Computed values

Compound  Theory  Sb-L bond length in the reactant (L = leaving ligand, bound through O) [angstrom]  Total Wiberg-Mayer bond index to the leaving ligand  Reciprocal of the compliance constant of the bond that breaks [N/m]  Total Bader charge of the departing ligand in the reactant complex [e]  De (frozen fragment geometries) [kJ mol⁻¹]
gas-phase reaction SbH2(OEt) → SbH2 + OEt  PBE0-D3(BJ)  1.959  0.78  317  -0.62  280
gas-phase reaction SbH2(OiPr) → SbH2 + OiPr  PBE0-D3(BJ)  1.957  0.78  317  -0.62  278
the gas-phase reaction SbH2(OH) → SbH2 + OH  PBE0-D3(BJ)  1.970  0.78  312  -0.62  323